Calculated properties

## RhAg6 (space group I4/mmm)
HSE results
remark: doubtful: it includes the strain energy of another functional's geometry
ΔHf: 0.1 eV/atom

## PbMg4S3Se2 (space group I4mm)
WC results
remark: doubtful: it includes the strain energy of another functional's geometry
ΔHf: -1.2 eV/atom

## RbAgSiCl6 (space group P312)
GGA-PBEsol results
ΔHf: -1.2 eV/atom

## HfCo7 (space group P-6m2)
GGA-PBEsol results
ΔHf: 0.0 eV/atom

## GaSeTe (space group P1)
GGA-PBEsol results
ΔHf: -0.3 eV/atom

## stannite Cu2CdSnS4 (space group I-42m)
r²SCAN results
ΔHf: -0.5 eV/atom

## Mn2Fe3Pt2Ni (space group Pmm2)
GGA-PBEsol results
remark: not the ground state
ΔHf: 0.0 eV/atom

## BaAg2TlSe4 (space group I-42m)
r²SCAN results
ΔHf: -0.8 eV/atom

## K3OsS4 (space group I4/mmm)
HSE results
remark: doubtful: it includes the strain energy of another functional's geometry
ΔHf: -0.5 eV/atom

## CsAlTe2 (space group Ama2)
r²SCAN results
ΔHf: -1.0 eV/atom

## Ti3VSi2N2 (space group P-3m1)
PET-OMat-S (machine-learned potential) results
ΔHf: -1.1 eV/atom

## AgCuHgGeSe4 (space group Aem2)
PET-OMat-S (machine-learned potential) results
ΔHf: -0.2 eV/atom